crystal, symmetry, system, method, result
NiAuSnBi, P3m1, -, MACE-MPA-0 (machine-learned potential), bulk modulus 83 GPa
LaZnIn, P31m, "Cd at the Zn position (Cd_Zn) (next to 3 In and 6 La), on 1 of 9 sublattice sites", DFT-PBEsol, substitution energy 0.1 eV
SnGeO4 (100) surface, I4_1md, d_slab = 9.8 Å, HISS, ionization energy 9.0 eV
HfAu5, C2/m, "(100) surface, 8.8 Å film", DFT-r2SCAN, density of states within about 0.2 eV of the Fermi level 0.432 states/eV per atom
AgAlSiTe4, I-4, "neutral Al-on-Si antisite defect (Al_Si), cell size N_atoms = 35", r2SCAN+D3(BJ)-ATM, calculated widest gap near the Fermi level 1.460 eV; calculated gap between filled and empty levels 0.000 eV
LaYPd2, P4/mmm, "Ni substituting for Pd, 1 in 16", r2SCAN+rVV10, density of states within about 0.4 eV of the Fermi level 0.732 states/eV per atom
In4Ga2PAs5, Pmm2, "neutral As vacancy (V_As) (site 5 of 5), cell size N_atoms = 24", PBE0, calculated widest gap near the Fermi level 0.405 eV; calculated gap between filled and empty levels 0.000 eV
HfZr2Rh3, Immm, "(001) surface, 14.9 Å film", r2SCAN+SOC, calculated band gap 0.0 eV